| formula | symmetry | method | result |
|---|---|---|---|
| orthorhombic CoZr3 | Cmcm, #63 | r2SCAN | interband imaginary permittivity ε″ at 0.5 eV 84; interband imaginary permittivity ε″ at 0.75 eV 69; interband imaginary permittivity ε″ at 1 eV 46; interband imaginary permittivity ε″ at 1.25 eV 38; interband imaginary permittivity ε″ at 1.5 eV 31; interband imaginary permittivity ε″ at 2 eV 26 |
| tetragonal La2MgP4Pd3 | P-4m2, #115 | r2SCAN | interband imaginary permittivity ε″ at 3 eV 13; interband imaginary permittivity ε″ at 5 eV 8.2 |
| Ti5Si3B | P63/mcm | r2SCAN | interband imaginary permittivity ε″ at 3 eV 12; interband imaginary permittivity ε″ at 5 eV 11 |
| LaRh2As2 | I4/mmm | r2SCAN | interband imaginary permittivity ε″ at 0.5 eV 61; interband imaginary permittivity ε″ at 0.75 eV 43; interband imaginary permittivity ε″ at 1 eV 31; interband imaginary permittivity ε″ at 1.25 eV 25; interband imaginary permittivity ε″ at 1.5 eV 20; interband imaginary permittivity ε″ at 2 eV 15 |
| tetragonal Ni4P2Ta | P42/mnm, #136 | r2SCAN | interband imaginary permittivity ε″ at 3 eV 13; interband imaginary permittivity ε″ at 5 eV 9.2 |
| tetragonal Au2CuZn | P4/mmm, #123 | r2SCAN | interband imaginary permittivity ε″ at 0.5 eV 83; interband imaginary permittivity ε″ at 0.75 eV 25; interband imaginary permittivity ε″ at 1 eV 12; interband imaginary permittivity ε″ at 1.25 eV 6.3; interband imaginary permittivity ε″ at 1.5 eV 4.6; interband imaginary permittivity ε″ at 2 eV 4.1 |
| tetragonal BaPRuSn | P4/nmm, #129 | r2SCAN+rVV10 | interband imaginary permittivity ε″ at 0.5 eV 8.7; interband imaginary permittivity ε″ at 0.75 eV 13; interband imaginary permittivity ε″ at 1 eV 13; interband imaginary permittivity ε″ at 1.25 eV 17; interband imaginary permittivity ε″ at 1.5 eV 18; interband imaginary permittivity ε″ at 2 eV 11 |
| orthorhombic AsSe | Pmma, #51 | r2SCAN+rVV10 | interband imaginary permittivity ε″ at 0.5 eV 0.04; interband imaginary permittivity ε″ at 0.75 eV 0.10; interband imaginary permittivity ε″ at 1 eV 0.42; interband imaginary permittivity ε″ at 1.25 eV 0.48; interband imaginary permittivity ε″ at 1.5 eV 0.78; interband imaginary permittivity ε″ at 2 eV 3.2 |
| Sr2FeMoO6 | C2/m | r2SCAN+U | interband imaginary permittivity ε″ at 0.5 eV 0.13; interband imaginary permittivity ε″ at 0.75 eV 1.6; interband imaginary permittivity ε″ at 1 eV 8.2; interband imaginary permittivity ε″ at 1.25 eV 3.5; interband imaginary permittivity ε″ at 1.5 eV 2.6; interband imaginary permittivity ε″ at 2 eV 0.31 |
| tetragonal AuCa2MgN | P4/mmm, #123 | r2SCAN | interband imaginary permittivity ε″ at 3 eV 7.1; interband imaginary permittivity ε″ at 5 eV 3.9 |
| tetragonal NbTa8 | I4/mmm, #139 | r2SCAN | interband imaginary permittivity ε″ at 3 eV 15; interband imaginary permittivity ε″ at 5 eV 16 |
| orthorhombic MnRu5Zr6 | Immm, #71 | r2SCAN | interband imaginary permittivity ε″ at 0.5 eV 22; interband imaginary permittivity ε″ at 0.75 eV 15; interband imaginary permittivity ε″ at 1 eV 20; interband imaginary permittivity ε″ at 1.25 eV 22; interband imaginary permittivity ε″ at 1.5 eV 23; interband imaginary permittivity ε″ at 2 eV 27 |